Simulation summary

Within rev-vdW-DF2, CH2C(CH)OH* dissociation to CH2C(CH)O* + H* at the (0001) surface of ruthenium (remark: this method missed its lab check) is found to have an activation energy (E_a) relative to the adsorbed reactant state of 0.66 eV.